First-principles data

cubic W (No. 229), randomly distributed substitutional Mg on W sites, 6.0 defects per 100 lattice sites by DFT (PBEsol) => r.m.s. atomic displacement √⟨u²⟩ relative to the lattice sites 0.04 angstrom, peak principal strain w.r.t. the perfect crystal of equal volume, any cell, error up to 2 percentage points 0.1 %